Computed values

Crystal  Case  Theory  Remark  Result
free-standing (111) slab of monoclinic (P21/c) HfO2 with 5 cation layers  in-plane lattice relaxed, with areas as cut, bare  one-shot HSE06 on r²SCAN+rVV10 orbitals and geometries  not checked against measurements; the k-mesh can miss a band edge  ionisation potential averaged over the two faces 8.00 eV; mean electron affinity of the two faces 2.20 eV; computed band gap (counting any surface states) 5.8 eV
free-standing (010) slab of monoclinic (P21/c) Hf0.5Zr0.5O2 with 6 cation layers  Hf and Zr in alternate planes, bare  r²SCAN+rVV10  not checked against measurements; the k-mesh can miss a band edge  ionisation potential averaged over the two faces 8.25 eV; mean electron affinity of the two faces 4.13 eV; computed band gap (counting any surface states) 4.1 eV
freestanding ZrO2 membrane with (101) faces and 4 cation layers, derived from the polar oIII polymorph (Pca2_1)  polar axis c, with 3 H2O taken up on each face and 1 × (H⁺ taken off on the positive face and H⁺ added on the negative face) per 37 Å² cell  HSE06 on r²SCAN+rVV10 geometries  not checked against measurements; sensitive to the arrangement of H; the k-mesh can miss a band edge  ionization potential E_vac − E_VBM at the positively polarized surface 6.30 eV; ionization energy of the negative polar surface 6.63 eV; Eea (positively polarised face) 0.95 eV; electron affinity χ of the negatively poled surface 1.28 eV; computed band gap (counting any surface states) 5.3 eV